Relaxed structures from a DFT study of the As vacancy at the Ga core of the Frank partial of vacancy type in GaAs (F-43m)

They can include metastable forms and reference structures, such as a clean host or a free molecule. Learned potentials proposed many of the starting structures, and made any amorphous part.

The defect in the dipole's cell (As307Ga308, charge -3), relaxed in r2SCAN:
615
Lattice="21.3215 -21.2769 -1.8854 20.0624 21.2769 1.9412 0 0 16.0337" pbc="T T T"
Ga 29.514 -1.669 -0.057
As 23.975 -11.871 0.049
Ga 26.293 -11.018 0.028
As 26.301 -8.565 0.03
Ga 28.547 -7.566 0.007
As 33.048 -7.381 -0.005
Ga 7.87 -6.671 0.043
As 28.534 -5.171 0.018
Ga 24.006 -4.543 0.041
As 7.917 -4.195 0.032
Ga 30.579 -3.811 0.035
Ga 10.278 -3.64 -0.031
Ga 3.365 -2.972 0.032
Ga 26.289 -1.259 0.029
As 3.516 -0.483 0.045
As 19.115 -18.36 0.092
Ga 21.495 -17.59 0.095
As 21.587 -15.125 0.072
Ga 23.942 -14.334 0.06
Ga 16.938 -14.131 0.076
As 16.998 -11.662 0.07
Ga 19.342 -10.966 0.064
Ga 12.427 -10.443 0.075
As 19.375 -8.515 0.062
As 12.442 -7.981 0.089
Ga 21.698 -7.762 0.051
Ga 14.808 -7.414 0.059
Ga 35.282 -6.254 0.053
As 21.703 -5.321 0.053
As 14.838 -4.979 0.062
Ga 17.183 -4.344 0.066
As 35.309 -3.746 0.055
Ga 37.659 -2.868 0.061
As 24.029 -2.116 0.066
As 17.229 -1.923 0.086
Ga 19.548 -1.19 0.06
Ga 12.693 -0.606 0.094
As 37.765 -0.375 0.067
Ga 14.94 2.114 0.215
As 12.584 1.729 0.867
Ga 9.472 7.613 1.777
As 7.365 6.203 1.935
As 14.091 7.667 1.922
As 9.53 10.077 1.859
As 16.314 11.02 1.95
Ga 11.678 11.404 1.893
Ga 27.464 -14.275 2.034
As 27.481 -11.775 2.038
Ga 29.693 -10.592 2.011
As 29.769 -8.136 2.028
Ga 25.155 -7.757 2.037
Ga 31.904 -6.742 2.037
As 25.155 -5.313 2.04
Ga 27.42 -4.366 2.023
As 31.898 -4.247 2.043
As 4.518 -3.858 2.032
Ga 6.903 -3.183 2.035
Ga 34.079 -2.938 2.049
As 27.689 -1.943 2.042
As 7.186 -0.664 2.024
As 34.089 -0.327 2.044
Ga 4.83 0.312 2.021
Ga 31.858 0.941 2.03
As 22.969 1.167 2.049
Ga 25.292 1.924 2.023
As 4.975 2.818 2.01
As 32.158 3.43 2.012
Ga 7.377 3.619 2.015
Ga 34.538 3.984 2.02
As 25.301 4.334 2.021
As 18.533 4.512 2.042
Ga 27.663 4.859 1.984
Ga 20.829 5.282 2.021
As 34.649 6.48 2.011
As 27.73 7.304 1.992
As 20.85 7.723 1.99
Ga 30.11 7.804 1.995
Ga 23.17 8.454 1.991
Ga 16.344 8.58 1.962
As 30.124 10.273 1.995
As 23.195 10.899 1.979
Ga 25.541 11.56 1.978
Ga 18.622 11.851 1.965
As 25.571 14.016 1.974
As 18.65 14.306 1.956
Ga 20.988 15.087 1.967
As 21.06 17.548 1.96
As 22.69 -18.417 2.104
Ga 17.937 -17.518 2.095
As 25.124 -15.147 2.067
As 18.063 -15.035 2.081
Ga 20.42 -14.292 2.078
As 20.479 -11.827 2.068
As 13.544 -11.372 2.071
Ga 22.815 -11.048 2.056
Ga 15.893 -10.744 2.074
As 22.843 -8.592 2.053
As 15.916 -8.291 2.075
As 8.961 -7.603 2.055
Ga 18.263 -7.64 2.067
Ga 11.308 -6.994 2.064
As 18.284 -5.203 2.072
As 11.32 -4.506 2.071
Ga 20.6 -4.467 2.059
Ga 13.726 -4.131 2.068
As 20.641 -2.03 2.069
As 13.688 -1.732 2.075
Ga 22.941 -1.26 2.06
Ga 16.063 -1.085 2.075
Ga 38.985 0.432 2.062
As 16.237 1.309 2.093
Ga 18.507 2.08 2.062
Ga 13.988 5.272 2.126
As 11.561 4.766 2.535
As 12.729 1.497 3.385
As 10.844 6.912 3.656
Ga 12.892 8.311 3.897
As 12.882 10.745 3.909
As 15.159 14.242 3.943
Ga 26.28 -11.029 4.045
As 26.288 -8.574 4.046
As 12.443 -7.971 4.046
Ga 28.523 -7.565 4.028
As 33.079 -7.447 4.043
As 28.508 -5.177 4.033
Ga 24.01 -4.547 4.047
Ga 30.557 -3.846 4.042
Ga 3.369 -2.977 4.029
Ga 29.481 -1.703 4.011
Ga 26.339 -1.267 4.046
As 3.529 -0.49 4.001
Ga 1.193 0.383 3.998
As 30.529 0.466 4.037
Ga 35.367 0.477 4.041
As 26.374 1.122 4.042
Ga 21.846 2.004 4.048
Ga 15.025 2.111 4.029
As 8.553 2.615 4.046
As 35.624 3.014 4.033
Ga 3.753 3.651 3.997
As 28.737 4.074 4.029
As 21.911 4.439 4.035
Ga 31.131 4.424 4.035
Ga 24.227 5.169 4.036
Ga 17.431 5.336 4.046
As 31.209 6.891 4.016
Ga 33.572 7.438 4.019
As 24.276 7.6 3.998
As 17.441 7.769 3.987
Ga 26.624 8.23 3.977
Ga 19.743 8.566 3.998
As 26.649 10.67 3.983
As 19.757 11.016 3.976
Ga 29.024 11.206 4
Ga 15.136 11.772 3.951
Ga 22.086 11.773 3.983
As 22.131 14.232 3.973
Ga 24.485 14.939 3.982
Ga 17.478 15.115 3.958
As 17.527 17.582 3.953
Ga 19.889 18.384 3.961
As 20.004 20.862 3.957
As 19.115 -18.363 4.104
Ga 21.495 -17.596 4.108
As 21.584 -15.131 4.086
Ga 23.938 -14.343 4.076
Ga 16.937 -14.136 4.084
As 23.965 -11.879 4.064
As 16.997 -11.667 4.076
Ga 19.342 -10.967 4.073
Ga 12.434 -10.431 4.063
As 19.376 -8.517 4.07
Ga 21.7 -7.765 4.06
Ga 14.806 -7.397 4.086
Ga 7.864 -6.666 4.06
Ga 35.29 -6.264 4.058
As 21.705 -5.322 4.061
As 14.827 -4.957 4.095
Ga 17.176 -4.342 4.077
As 7.903 -4.187 4.064
As 35.303 -3.746 4.052
Ga 37.656 -2.866 4.065
As 24.058 -2.117 4.053
As 17.205 -1.92 4.066
Ga 19.512 -1.178 4.053
Ga 12.699 -0.792 4.136
As 37.735 -0.371 4.058
Ga 8.254 0.107 4.149
As 19.54 1.253 4.092
As 15.161 4.507 4.088
Ga 10.268 -3.663 4.177
Ga 11.023 3.105 4.249
As 10.349 -1.24 4.818
Ga 28.6 1.783 4.797
Ga 9.557 7.355 5.787
As 9.601 9.899 5.831
As 7.352 6.156 5.902
As 13.983 7.548 5.939
Ga 11.691 11.34 5.925
As 27.496 -11.792 6.038
Ga 29.723 -10.637 5.961
As 29.785 -8.166 6.005
Ga 31.905 -6.739 6.043
Ga 27.424 -4.361 6.043
As 31.894 -4.241 6.047
As 4.48 -3.871 6.044
As 27.708 -1.94 6.03
Ga 22.907 -1.271 6.035
Ga 4.679 0.332 6.033
Ga 31.91 0.81 6.044
As 22.924 1.156 6.046
Ga 25.215 1.893 6.034
As 4.957 2.818 6.001
As 32.154 3.361 6.031
Ga 7.377 3.606 6.02
Ga 34.521 3.974 6.038
As 25.338 4.322 6.023
Ga 27.68 5.013 6.019
Ga 20.814 5.271 6.045
As 34.647 6.471 6.028
As 27.715 7.415 6.008
As 20.863 7.715 6
Ga 30.115 7.824 6.024
Ga 16.252 8.513 5.981
Ga 23.18 8.453 6.005
As 30.133 10.289 6.01
As 23.196 10.897 5.991
As 16.286 10.972 5.962
Ga 25.545 11.544 5.999
Ga 18.599 11.827 5.975
As 25.57 14.005 5.992
As 18.64 14.289 5.965
Ga 20.981 15.077 5.974
As 21.063 17.54 5.964
As 22.698 -18.416 6.117
Ga 17.925 -17.519 6.104
As 25.142 -15.148 6.077
As 18.058 -15.036 6.092
Ga 20.414 -14.292 6.088
Ga 27.497 -14.297 6.05
As 20.476 -11.827 6.079
As 13.53 -11.36 6.08
Ga 22.811 -11.045 6.068
Ga 15.887 -10.763 6.082
As 22.842 -8.589 6.064
As 15.915 -8.314 6.078
Ga 25.153 -7.752 6.052
As 8.973 -7.609 6.062
Ga 18.258 -7.648 6.076
Ga 11.356 -7.122 6.079
As 25.157 -5.307 6.052
As 18.277 -5.212 6.077
As 11.405 -4.689 6.086
Ga 20.592 -4.475 6.064
Ga 13.738 -4.029 6.102
Ga 6.843 -3.184 6.066
Ga 34.09 -2.957 6.057
As 20.604 -2.04 6.058
As 13.841 -1.581 6.146
Ga 16.187 -1.042 6.094
As 6.933 -0.647 6.086
As 34.141 -0.359 6.055
Ga 38.99 0.429 6.057
As 16.038 1.363 6.135
Ga 18.375 2.096 6.082
As 18.505 4.523 6.072
Ga 13.891 5.097 6.073
As 12.099 3.455 6.385
As 10.377 -1.205 7.346
Ga 28.609 1.765 7.269
As 10.698 6.892 7.85
Ga 12.826 8.234 7.944
Ga 26.294 -11.018 8.046
Ga 28.549 -7.566 8.022
As 28.541 -5.169 8.036
Ga 10.278 -3.639 7.988
Ga 3.364 -2.971 8.049
As 24.011 -2.118 8.022
Ga 26.275 -1.277 8.019
Ga 8.339 0.204 7.966
Ga 1.178 0.385 8.037
As 30.553 0.498 8.047
As 26.372 1.113 8.014
As 8.587 2.827 8.048
As 35.618 3.004 8.043
Ga 3.771 3.651 8.007
As 28.733 4.07 8.004
As 21.926 4.427 8.043
Ga 24.242 5.156 8.024
As 31.207 6.861 8.027
Ga 33.56 7.44 8.032
As 24.275 7.59 8.015
As 17.448 7.769 7.982
Ga 26.626 8.208 8.045
Ga 19.748 8.565 7.993
As 12.864 10.696 7.95
As 26.646 10.654 8.017
As 19.756 11.013 7.981
Ga 29.015 11.205 8.013
Ga 15.116 11.758 7.959
Ga 22.083 11.769 7.992
As 15.152 14.236 7.955
As 22.121 14.226 7.982
Ga 24.471 14.932 7.989
Ga 17.474 15.113 7.965
As 17.528 17.582 7.955
Ga 19.895 18.386 7.965
As 20.028 20.865 7.953
As 19.111 -18.363 8.109
Ga 21.49 -17.592 8.112
As 21.586 -15.127 8.091
Ga 23.941 -14.335 8.078
Ga 16.923 -14.146 8.096
As 23.975 -11.872 8.068
As 16.991 -11.674 8.089
Ga 19.335 -10.972 8.083
Ga 12.424 -10.448 8.097
As 26.303 -8.565 8.05
As 19.372 -8.521 8.08
As 12.44 -7.985 8.108
Ga 21.695 -7.766 8.07
Ga 14.806 -7.417 8.078
As 33.048 -7.383 8.087
Ga 7.869 -6.67 8.062
Ga 35.282 -6.253 8.069
As 21.698 -5.325 8.068
As 14.837 -4.981 8.08
Ga 24.002 -4.546 8.053
Ga 17.182 -4.345 8.086
As 7.917 -4.194 8.051
Ga 30.578 -3.792 8.054
As 35.307 -3.746 8.066
Ga 37.657 -2.869 8.07
As 17.228 -1.923 8.111
Ga 19.546 -1.189 8.094
Ga 12.693 -0.606 8.116
As 3.515 -0.483 8.061
As 37.756 -0.377 8.054
Ga 35.394 0.466 8.071
As 19.551 1.243 8.054
Ga 21.856 1.99 8.058
Ga 31.135 4.376 8.06
As 15.101 4.523 8.117
Ga 17.385 5.339 8.081
Ga 29.502 -1.657 8.176
Ga 14.939 2.116 8.234
Ga 10.724 4.383 8.163
As 12.584 1.728 8.888
Ga 9.471 7.61 9.815
As 27.623 -1.928 9.925
As 14.091 7.666 9.944
As 9.529 10.074 9.909
Ga 11.678 11.401 9.947
Ga 29.684 -10.54 10.047
Ga 27.41 -4.339 10.03
As 7.182 -0.663 10.042
As 34.125 -0.344 10.037
Ga 4.825 0.312 10.04
Ga 25.298 1.901 10.048
As 4.974 2.818 10.03
Ga 7.377 3.618 10.037
Ga 34.488 3.94 10.049
As 25.318 4.316 10.039
Ga 20.829 5.279 10.043
As 7.364 6.202 9.961
As 34.634 6.448 10.032
As 27.733 7.269 10.032
As 20.85 7.721 10.01
Ga 30.105 7.799 10.029
Ga 23.17 8.449 10.016
Ga 16.343 8.58 9.98
As 30.121 10.269 10.017
As 23.194 10.896 10
As 16.314 11.02 9.968
Ga 25.538 11.565 10.007
Ga 18.622 11.852 9.981
As 25.569 14.019 9.996
As 18.649 14.307 9.973
Ga 20.987 15.088 9.984
As 21.06 17.548 9.978
As 22.687 -18.414 10.121
Ga 17.922 -17.524 10.112
As 25.125 -15.139 10.085
As 18.06 -15.041 10.099
Ga 20.417 -14.293 10.096
Ga 27.463 -14.26 10.056
As 20.479 -11.828 10.086
As 27.484 -11.753 10.061
As 13.535 -11.391 10.088
Ga 22.815 -11.044 10.075
Ga 15.884 -10.754 10.091
As 22.846 -8.589 10.07
As 15.913 -8.298 10.092
As 29.764 -8.069 10.062
Ga 25.157 -7.748 10.06
As 8.959 -7.604 10.073
Ga 18.26 -7.644 10.085
Ga 11.306 -6.997 10.082
Ga 31.868 -6.615 10.091
As 25.156 -5.309 10.053
As 18.286 -5.205 10.089
As 11.32 -4.508 10.088
Ga 20.603 -4.469 10.078
Ga 13.726 -4.133 10.086
As 31.835 -4.094 10.135
As 4.515 -3.855 10.051
Ga 6.901 -3.183 10.052
Ga 34.074 -2.917 10.052
As 20.68 -2.033 10.086
As 13.691 -1.734 10.095
Ga 23 -1.277 10.084
Ga 16.067 -1.086 10.1
Ga 38.969 0.43 10.07
As 22.975 1.153 10.059
As 16.241 1.308 10.108
Ga 18.514 2.079 10.081
As 32.127 3.304 10.065
As 18.534 4.51 10.06
Ga 27.695 4.808 10.083
Ga 13.989 5.271 10.145
Ga 31.76 0.723 10.235
As 11.563 4.761 10.557
As 12.732 1.494 11.403
As 10.848 6.906 11.683
Ga 12.896 8.306 11.924
As 12.89 10.739 11.945
Ga 28.568 -7.319 12.043
As 28.649 -4.866 12.048
Ga 3.364 -2.974 12.047
As 3.519 -0.487 12.019
Ga 1.179 0.386 12.014
Ga 15.03 2.108 12.044
As 35.619 2.991 12.05
Ga 3.751 3.656 12.015
As 28.769 3.823 12.048
As 31.192 6.849 12.033
Ga 33.552 7.412 12.036
As 24.279 7.583 12.016
As 17.441 7.769 12.004
Ga 26.63 8.213 12.003
Ga 19.742 8.567 12.014
As 26.648 10.658 12.003
As 19.757 11.017 11.992
Ga 29.019 11.205 12.017
Ga 15.139 11.778 11.97
Ga 22.085 11.774 12
As 15.158 14.248 11.962
As 22.129 14.233 11.991
Ga 24.483 14.944 12.001
Ga 17.475 15.118 11.974
As 17.52 17.584 11.968
Ga 19.882 18.385 11.976
As 19.993 20.863 11.967
As 19.116 -18.36 12.119
Ga 21.496 -17.589 12.125
As 21.592 -15.12 12.102
Ga 23.948 -14.32 12.092
Ga 16.924 -14.147 12.098
As 23.986 -11.848 12.08
As 16.993 -11.675 12.092
Ga 19.338 -10.969 12.089
Ga 26.303 -10.96 12.062
Ga 12.428 -10.439 12.075
As 19.378 -8.517 12.087
As 26.347 -8.484 12.062
As 12.441 -7.976 12.062
Ga 21.703 -7.761 12.076
Ga 14.804 -7.399 12.101
As 33.066 -7.407 12.056
Ga 7.862 -6.666 12.076
Ga 35.284 -6.244 12.075
As 21.715 -5.318 12.077
As 14.829 -4.958 12.111
Ga 24.021 -4.535 12.064
Ga 17.179 -4.343 12.093
As 7.902 -4.187 12.081
As 35.292 -3.741 12.068
Ga 30.574 -2.998 12.06
Ga 37.642 -2.871 12.082
As 24.169 -2.113 12.069
As 17.227 -1.921 12.083
Ga 19.544 -1.186 12.073
Ga 26.493 -1.235 12.052
As 37.746 -0.377 12.075
Ga 30.49 -0.329 12.061
Ga 35.375 0.446 12.057
As 26.357 1.135 12.082
As 19.551 1.247 12.108
Ga 21.861 1.989 12.068
As 8.553 2.614 12.065
As 21.915 4.427 12.052
Ga 31.122 4.368 12.052
As 15.164 4.503 12.104
Ga 24.233 5.145 12.053
Ga 17.431 5.336 12.063
Ga 10.268 -3.664 12.193
Ga 12.698 -0.796 12.152
Ga 8.251 0.106 12.166
Ga 11.024 3.099 12.267
Ga 28.734 1.361 12.688
As 10.347 -1.241 12.833
Ga 9.554 7.373 13.804
As 9.599 9.925 13.849
Ga 31.865 0.58 13.918
As 7.353 6.166 13.918
Ga 11.685 11.376 13.941
As 27.498 -11.769 14.049
Ga 29.712 -10.583 13.96
As 29.776 -8.096 14.003
Ga 31.87 -6.617 14.017
As 31.836 -4.095 13.988
Ga 4.676 0.333 14.049
As 4.957 2.821 14.017
As 32.132 3.25 14.015
Ga 7.377 3.611 14.036
Ga 34.477 3.937 14.041
As 25.343 4.298 14.041
Ga 27.712 4.905 13.978
As 34.636 6.445 14.041
As 27.722 7.336 14.003
As 13.993 7.537 13.956
As 20.862 7.713 14.014
Ga 30.106 7.813 14.026
Ga 23.179 8.449 14.015
Ga 16.255 8.515 13.997
As 30.126 10.279 14.023
As 23.196 10.894 14.005
As 16.29 10.975 13.979
Ga 25.543 11.546 14.011
Ga 18.601 11.831 13.992
As 25.568 14.006 14.007
As 18.638 14.292 13.982
Ga 20.978 15.08 13.99
As 21.057 17.544 13.981
As 22.7 -18.413 14.133
Ga 17.928 -17.517 14.119
As 25.144 -15.14 14.092
As 18.06 -15.033 14.106
Ga 20.416 -14.289 14.102
Ga 27.497 -14.281 14.062
As 20.479 -11.824 14.094
As 13.53 -11.361 14.093
Ga 22.813 -11.039 14.082
Ga 15.887 -10.762 14.095
As 22.846 -8.585 14.081
As 15.917 -8.312 14.093
Ga 25.156 -7.74 14.062
As 8.972 -7.61 14.077
Ga 18.26 -7.646 14.091
Ga 11.355 -7.123 14.093
As 25.16 -5.301 14.072
As 18.282 -5.21 14.094
As 11.406 -4.69 14.101
Ga 20.599 -4.474 14.08
Ga 27.414 -4.327 14.064
Ga 13.739 -4.03 14.117
As 4.478 -3.87 14.059
Ga 6.842 -3.184 14.082
Ga 34.089 -2.938 14.088
As 20.653 -2.041 14.076
Ga 22.979 -1.289 14.052
Ga 16.191 -1.044 14.103
As 6.931 -0.647 14.102
As 34.203 -0.376 14.105
Ga 38.982 0.43 14.08
As 22.925 1.139 14.075
Ga 25.214 1.868 14.08
Ga 18.38 2.094 14.094
As 18.505 4.521 14.086
Ga 13.895 5.088 14.09
Ga 20.813 5.268 14.057
As 27.656 -1.919 14.172
As 13.843 -1.582 14.159
As 16.042 1.361 14.15
As 12.102 3.447 14.403
Ga 28.632 1.716 15.182
As 10.377 -1.205 15.359
As 10.703 6.89 15.856
As 12.873 10.693 15.947
Ga 8.339 0.203 15.98
Ga 3.772 3.657 16.022
As 28.74 4.016 16.001
Ga 31.132 4.375 15.983
Ga 24.238 5.156 16.025
As 31.205 6.859 16.025
Ga 33.558 7.44 16.034
As 24.275 7.589 16.025
As 17.45 7.769 15.998
Ga 12.831 8.232 15.951
Ga 26.63 8.196 16.02
Ga 19.749 8.566 16.007
As 26.647 10.645 16.017
As 19.757 11.014 15.997
Ga 29.014 11.203 16.023
Ga 15.12 11.764 15.974
Ga 22.083 11.77 16.005
As 15.151 14.242 15.969
As 22.121 14.227 15.997
Ga 24.47 14.933 16.004
Ga 17.472 15.115 15.983
As 17.523 17.584 15.974
Ga 19.889 18.388 15.984
As 20.021 20.867 15.977
Ga 1.18 0.387 16.055
As 30.58 0.472 16.06
Ga 35.406 0.471 16.085
As 26.399 1.124 16.066
As 19.547 1.242 16.072
Ga 21.85 1.989 16.073
As 8.588 2.827 16.062
As 35.621 3.008 16.052
As 21.924 4.426 16.054
As 15.104 4.52 16.135
Ga 17.386 5.339 16.095
Ga 10.724 4.382 16.173
